First-principles data

Q: What does DFT-r2SCAN give for AuZrHf (101) [No. 107] (Au termination above Hf and, on the other side, Zr termination above Hf)?
A: The avg. surface energy γs is 2.05 J m-2 and the mean direction-averaged surface stress (tensile positive) is 1.8 N/m.

Q: What does r2SCAN+rVV10 give for BiSc2Sb (10-11) [No. 194] (Sc termination above Sb and, on the other side, Bi termination above Sc and Sb)?
A: The avg. surface energy γs is 1.12 J m-2 and the mean direction-averaged surface stress (tensile positive) is 0.4 N/m.

Task: estimate the DFT-r2SCAN result for CsCl-type ZnMn (100) (Mn termination above Zn and, on the other side, Zn termination above Mn).
Answer: avg. surface energy γs 1.66 J m-2 and mean direction-averaged surface stress (tensile positive) 2.1 N/m

Task: estimate the DFT-r2SCAN result for the (001) surface of Ca5Zn3 [I4/mcm] (ending in Zn over 2 Ca and, on the other side, ending in 2 Ca over CaZn2).
Answer: avg. surface energy γs 0.63 J m-2 and mean direction-averaged surface stress (tensile positive) -0.8 N/m